Within PBEsol + Boltzmann transport with a constant mean free path, pyrite-type CuSe$_{2}$ (at the r2SCAN equilibrium geometry) (remark: the same calculation in r2SCAN missed its lab check) is found to have a 1/(e·abs(mean R$_{H}$)) at 295 K of 3.23 ×10²² cm⁻³ and a Hall mobility μ$_{H}$ at 295 K per nanometer of mean free path of 1.27 cm² V⁻¹ s⁻¹.

Within r2SCAN with spin–orbit coupling + Boltzmann transport with a constant mean free path, hexagonal HfRhSn (No. 189) (at the r2SCAN equilibrium geometry) (remark: the same calculation in r2SCAN missed its lab check; so anisotropic that a polycrystal's value can lie far from the mean; numerically unsure, as it hardly conducts in one direction) is found to have a 1/(e·abs(mean R$_{H}$)) at 295 K of 0.144 ×10²² cm⁻³.

Within LAK + Boltzmann transport with a constant mean free path, orthorhombic Lu$_{3}$Ge$_{4}$ (No. 63) (r²SCAN geometry, a < b < c setting) (remark: the same calculation in r2SCAN missed its lab check) is found to have a 1/(e·abs(mean R$_{H}$)) at 295 K of 1.05 ×10²² cm⁻³ and a Hall mobility μ$_{H}$ at 295 K per nanometer of mean free path of 2.25 cm² V⁻¹ s⁻¹.

Within HSE06 + Boltzmann transport with a constant mean free path, Hf2PdH2 (I4/mmm) (r2SCAN structure) (remark: the same calculation in r2SCAN missed its lab check) is found to have a 1/(e·abs(mean R$_{H}$)) at 295 K of 8.50 ×10²² cm⁻³ and a Hall mobility μ$_{H}$ at 295 K per nanometer of mean free path of 0.832 cm² V⁻¹ s⁻¹.

Within LAK + Boltzmann transport with a constant mean free path, beta-Ta$_{2}$H (No. 21) (r²SCAN geometry, a < b < c setting) (remark: the same calculation in r2SCAN missed its lab check) is found to have a 1/(e·abs(mean R$_{H}$)) at 295 K of 3.70 ×10²² cm⁻³ and a Hall mobility μ$_{H}$ at 295 K per nanometer of mean free path of 1.79 cm² V⁻¹ s⁻¹.

cubic LuTl$_{3}$ (No. 221) (at the r2SCAN equilibrium geometry) was studied in r2SCAN + Boltzmann transport with a constant mean free path (remark: this method missed its lab check; the bands' parts of the mean Hall coefficient nearly cancel, so unequal scattering could change even its sign), where its 1/(e·abs(mean R$_{H}$)) at 295 K equals 35.9 ×10²² cm⁻³ and its Hall mobility μ$_{H}$ at 295 K per nanometer of mean free path equals 0.163 cm² V⁻¹ s⁻¹.

hexagonal SrGaGe (No. 194) (at the r2SCAN equilibrium geometry) was studied in PBEsol + Boltzmann transport with a constant mean free path (remark: the same calculation in r2SCAN missed its lab check; the mean Hall coefficient's sign depends on the scattering that is assumed), where its 1/(e·abs(mean R$_{H}$)) at 295 K equals 3.65 ×10²² cm⁻³ and its Hall mobility μ$_{H}$ at 295 K per nanometer of mean free path equals 0.634 cm² V⁻¹ s⁻¹.

Within PBEsol + Boltzmann transport with a constant mean free path, ScAuAl (P-62c) (r2SCAN structure) (remark: the same calculation in r2SCAN missed its lab check; so anisotropic that a polycrystal's value can lie far from the mean) is found to have a 1/(e·abs(mean R$_{H}$)) at 295 K of 0.544 ×10²² cm⁻³ and a Hall mobility μ$_{H}$ at 295 K per nanometer of mean free path of 4.34 cm² V⁻¹ s⁻¹.

CsCl-type ScAu (at the r2SCAN equilibrium geometry) was studied in r2SCAN + Boltzmann transport with a constant mean free path (remark: this method missed its lab check; the lattice has imaginary phonons at 295 K in one or more functionals), where its 1/(e·abs(mean R$_{H}$)) at 295 K equals 10.7 ×10²² cm⁻³ and its Hall mobility μ$_{H}$ at 295 K per nanometer of mean free path equals 0.604 cm² V⁻¹ s⁻¹.

Within r2SCAN with spin–orbit coupling + Boltzmann transport with a constant mean free path, tetragonal CaNi$_{4}$Sn$_{2}$ (No. 140) (at the r2SCAN equilibrium geometry) (remark: the same calculation in r2SCAN missed its lab check; so anisotropic that a polycrystal's value can lie far from the mean) is found to have a 1/(e·abs(mean R$_{H}$)) at 295 K of 2.22 ×10²² cm⁻³ and a Hall mobility μ$_{H}$ at 295 K per nanometer of mean free path of 1.70 cm² V⁻¹ s⁻¹.

Within r2SCAN + Boltzmann transport with a constant mean free path, hexagonal close-packed Re (at the r2SCAN equilibrium geometry) (remark: this method missed its lab check; the lattice has imaginary phonons at 295 K in one or more functionals) is found to have a 1/(e·abs(mean R$_{H}$)) at 295 K of 12.6 ×10²² cm⁻³ and a Hall mobility μ$_{H}$ at 295 K per nanometer of mean free path of 0.821 cm² V⁻¹ s⁻¹.

Within PBEsol + Boltzmann transport with a constant mean free path, orthorhombic BaPtAs$_{2}$ (No. 63) (crystal structure from r2SCAN, cell edges c, a, b in order of increasing length) (remark: the same calculation in r2SCAN missed its lab check; so anisotropic that a polycrystal's value can lie far from the mean) is found to have a 1/(e·abs(mean R$_{H}$)) at 295 K of 4.86 ×10²² cm⁻³ and a Hall mobility μ$_{H}$ at 295 K per nanometer of mean free path of 0.595 cm² V⁻¹ s⁻¹.

Cs7O (P-6m2) (r2SCAN structure) was studied in HSE06 + Boltzmann transport with a constant mean free path (remark: the same calculation in r2SCAN missed its lab check), where its 1/(e·abs(mean R$_{H}$)) at 295 K equals 0.524 ×10²² cm⁻³ and its Hall mobility μ$_{H}$ at 295 K per nanometer of mean free path equals 1.83 cm² V⁻¹ s⁻¹.

Within PBEsol + Boltzmann transport with a constant mean free path, Nb2GaC MAX phase (P63/mmc) (r2SCAN structure) (remark: the same calculation in r2SCAN missed its lab check; so anisotropic that a polycrystal's value can lie far from the mean) is found to have a 1/(e·abs(mean R$_{H}$)) at 295 K of 9.22 ×10²² cm⁻³ and a Hall mobility μ$_{H}$ at 295 K per nanometer of mean free path of 0.511 cm² V⁻¹ s⁻¹.

Within r2SCAN + Boltzmann transport with a constant mean free path, CaPdPb (Pnma) (r2SCAN structure, axes b < a < c) (remark: this method missed its lab check; the bands' parts of the mean Hall coefficient nearly cancel, so unequal scattering could change even its sign) is found to have a 1/(e·abs(mean R$_{H}$)) at 295 K of 3.02 ×10²² cm⁻³ and a Hall mobility μ$_{H}$ at 295 K per nanometer of mean free path of 1.02 cm² V⁻¹ s⁻¹.

CaAg2 (Imma) (r2SCAN structure, axes a < b < c) was studied in r2SCAN with spin–orbit coupling + Boltzmann transport with a constant mean free path (remark: the same calculation in r2SCAN missed its lab check), where its 1/(e·abs(mean R$_{H}$)) at 295 K equals 1.50 ×10²² cm⁻³ and its Hall mobility μ$_{H}$ at 295 K per nanometer of mean free path equals 2.71 cm² V⁻¹ s⁻¹.

Within r2SCAN + Boltzmann transport with a constant mean free path, hexagonal BaAlGe (No. 187) (at the r2SCAN equilibrium geometry) (remark: this method missed its lab check; the lattice has imaginary phonons at 295 K in one or more functionals; so anisotropic that a polycrystal's value can lie far from the mean) is found to have a 1/(e·abs(mean R$_{H}$)) at 295 K of 5.80 ×10²² cm⁻³ and a Hall mobility μ$_{H}$ at 295 K per nanometer of mean free path of 0.479 cm² V⁻¹ s⁻¹.

Within PBEsol + Boltzmann transport with a constant mean free path, Nb$_{2}$SnC MAX phase (No. 194) (at the r2SCAN equilibrium geometry) (remark: the same calculation in r2SCAN missed its lab check) is found to have a 1/(e·abs(mean R$_{H}$)) at 295 K of 3.43 ×10²² cm⁻³ and a Hall mobility μ$_{H}$ at 295 K per nanometer of mean free path of 1.61 cm² V⁻¹ s⁻¹.

LaGaBi2 (P6/mmm) (r2SCAN structure) was studied in HSE06 + Boltzmann transport with a constant mean free path (remark: the same calculation in r2SCAN missed its lab check; without dispersion, so weakly bound layers or chains may lie too far apart; so anisotropic that a polycrystal's value can lie far from the mean), where its 1/(e·abs(mean R$_{H}$)) at 295 K equals 0.604 ×10²² cm⁻³ and its Hall mobility μ$_{H}$ at 295 K per nanometer of mean free path equals 3.14 cm² V⁻¹ s⁻¹.

Within r2SCAN with spin–orbit coupling + Boltzmann transport with a constant mean free path, tetragonal Pt$_{5}$TlP (No. 123) (at the r2SCAN equilibrium geometry) (remark: the same calculation in r2SCAN missed its lab check) is found to have a 1/(e·abs(mean R$_{H}$)) at 295 K of 1.13 ×10²² cm⁻³ and a Hall mobility μ$_{H}$ at 295 K per nanometer of mean free path of 1.94 cm² V⁻¹ s⁻¹.

Within PBEsol + Boltzmann transport with a constant mean free path, orthorhombic IrIn$_{3}$ (No. 62) (crystal structure from r2SCAN, cell edges c, a, b in order of increasing length) (remark: the same calculation in r2SCAN missed its lab check) is found to have a 1/(e·abs(mean R$_{H}$)) at 295 K of 3.17 ×10²² cm⁻³ and a Hall mobility μ$_{H}$ at 295 K per nanometer of mean free path of 0.948 cm² V⁻¹ s⁻¹.

Within r2SCAN + Boltzmann transport with a constant mean free path, LuAg4 (I4/m) (r2SCAN structure) (remark: this method missed its lab check) is found to have a 1/(e·abs(mean R$_{H}$)) at 295 K of 2.90 ×10²² cm⁻³ and a Hall mobility μ$_{H}$ at 295 K per nanometer of mean free path of 1.37 cm² V⁻¹ s⁻¹.

Within r2SCAN + Boltzmann transport with a constant mean free path, Mg2Au (Pnma) (r2SCAN structure, axes b < a < c) (remark: this method missed its lab check; the bands' parts of the mean Hall coefficient nearly cancel, so unequal scattering could change even its sign) is found to have a 1/(e·abs(mean R$_{H}$)) at 295 K of 16.8 ×10²² cm⁻³ and a Hall mobility μ$_{H}$ at 295 K per nanometer of mean free path of 0.344 cm² V⁻¹ s⁻¹.

monoclinic Ca$_{5}$Pd$_{2}$ (No. 15) (r²SCAN geometry, b < c < a setting) was studied in LAK + Boltzmann transport with a constant mean free path (remark: the same calculation in r2SCAN missed its lab check), where its 1/(e·abs(mean R$_{H}$)) at 295 K equals 1.56 ×10²² cm⁻³ and its Hall mobility μ$_{H}$ at 295 K per nanometer of mean free path equals 1.54 cm² V⁻¹ s⁻¹.